DFT results

When a neutral Cu interstitial in ZrCuSn in P31m (27-atom cell) is calculated with HSE03, the mean density of states in a window of roughly ±0.4 eV centred on E_F is 0.409 states/eV per atom.

When a (100) slab of BaMgAuGa2 in Imm2 (d_slab = 4.5 Å) is calculated with HSE, the calculated band gap is 0.0 eV.

We ran GGA-PBEsol on a neutral O vacancy (2-fold site) in K2UO4 in I4/mmm (35-atom cell) and found that its calculated max. energy gap near E_F is 1.911 eV and its calculated gap between the highest occupied and lowest unoccupied levels is 0.000 eV.

We ran r2SCAN+SOC on ScZrRuIr in Imm2 and found that its V/N is 17 Å^3/atom.

We ran GGA-PBEsol on Fe substituting for Co (next to 5 Si and 3 V) in VCo2Si3 in R3m (1 in 8) and found that its mean density of states in a window of roughly ±0.4 eV centred on E_F is 0.578 states/eV per atom.

We ran r2SCAN+SOC on Sn2Si6C7Ge in Cm and found that its mean density of states in a window of roughly ±0.4 eV centred on E_F is 0.061 states/eV per atom.

When a neutral Va(Zn) center (site 2 of 2) in BeZn3S2Se2 in Cmm2 (32-site supercell, all Δμ = 0 relative to the elemental phases) is calculated with GGA-PBEsol, the ΔE_f is 3.5 eV.

We ran HSE on a Mn(Ti) center (site 1 of 2) in SrTi4O8 in R-3m (substitution level 1/8) (remark: doubtful: the cells may be in different spin or electronic states, so their differences needn't come from the stated change) and found that its mean density of states in a window of roughly ±0.4 eV centred on E_F is 0.065 states/eV per atom and its total magnetic moment per cell is 6.999 μB.